Y5CN4 (R-3m, rhombohedral), neutral C self-interstitial, 30-atom cell
functional: DFT (r2SCAN)
DOS near EF (about ±0.4 eV): 0.104 states/eV per atom

Ni7Fe (I4/mmm, tetragonal)
functional: DFT (r2SCAN)
a-axis lattice constant: 3.495 angstrom
c lattice constant: 13.98 angstrom

Zr2Hf2SiC2 (Cmcm, orthorhombic)
functional: PET-MAD-S 1.6 (machine-learned potential)
V/N: 16 Å3/atom

ilmenite-type TiMgO3, Ag substituting for Ti, 1 in 8
functional: TASK
total magnetization of the cell: 1 μ_B
maximum local spin moment: 0.338 μ_B

AlFeGe (P4/nmm, tetragonal), Ga substituting for Al, 1 in 8
functional: GAM
DOS near EF (about ±0.4 eV): 0.695 states/eV per atom

Ga2Au2PdNiPt2 (P4mm, tetragonal)
functional: r2SCAN+rVV10
remark: doubtful: it includes the strain energy of another functional's geometry
ΔH_mix relative to PtPdAuGa (P4mm) and PtNiAuGa (P4mm): 18.35 meV atom⁻¹

(010) NbSi2C3 surface (Imm2, orthorhombic), 9.7 Å film
functional: PBEsol+DMFT
computed energy gap: 0.0 eV

Pd5Al3 (P63/mcm), neutral Pd vacancy (8-fold site), 32-atom cell
functional: DFT-PBEsol
DOS near EF (about ±0.4 eV): 0.354 states/eV per atom

CoMn2Si (Pmmm, orthorhombic), Ni substituting for Si, 1 in 8
functional: DFT-PBEsol
DOS near EF (about ±0.4 eV): 0.872 states/eV per atom
near-EF spin polarization: 48.04 %
total magnetization of the cell: 21.93 μ_B
maximum local spin moment: 2.438 μ_B

SnZn2SiN4 (I-4, tetragonal), neutral missing Sn atom, 40-atom cell
functional: PBEsol+SOC
total magnetization of the cell: 4 μ_B
maximum local spin moment: 0.496 μ_B
maximum magnitude of the site-projected orbital moment: 0.002 μ_B

CoFeBaP2 (I-4m2, tetragonal), neutral missing Co atom, 25-atom cell
functional: DFT-PBEsol
DOS near EF (about ±0.4 eV): 0.548 states/eV per atom

NiTa2O6 (P42/mnm), (001) surface, 9.0 Å film
functional: hybrid DFT (HSE06)
computed energy gap: 4.0 eV